Computed values

| compound | case | functional | remark | Hf 4f7/2 binding energy (referenced to the vacuum level of the adsorbate-free surface, calibrated to one measured line) [eV] |
|---|---|---|---|---|
| bare (-111) surface of monoclinic HfO2 | surface Hf atom (bonded to 6 O, and to F of the adsorbate; 0.9 Å below the adsorbate-free surface's top heavy atom; one of 2 alike) beside intact adsorbed octafluorocyclobutane, surface coverage 0.76 nm⁻² | r2SCAN ΔSCF on r2SCAN+rVV10 geometries | its lab check passed, but had no case like this; its calibration, in a metal, may not carry over; less sure for a transition metal in a compound | 21.53 |
| hydroxylated α-cristobalite SiO2(101) (single silanols, 4.9 OH/nm²) | Hf atom (in C9H24HfN3O3; bonded to 3 N, and to 2 O of the surface) of the adsorbed product of the step O-Hf(NEtMe)3* + O3 → O-Hf(NEtMe)2(NMeCHMe-OOOH)* (earlier: Hf(NEtMe)4 binds at O-H and loses NEtMe as HNEtMe), surface coverage 0.61 nm⁻² | r2SCAN ΔSCF on r2SCAN+rVV10 geometries | its lab check passed, but had no case like this; its calibration, in a metal, may not carry over; the product may have lower forms; less sure for a transition metal in a compound | 20.97 |